DFT results

## indium phosphide (InP), Hf$_\text{In}$ center, 1/16 substitution
DFT (LDA) results
remark: doubtful: the moment doesn't fit the electron count, so bands are partly filled on this k-mesh
net spin moment of the cell: 0.819 μB
largest spin moment on one atom: 0.265 μB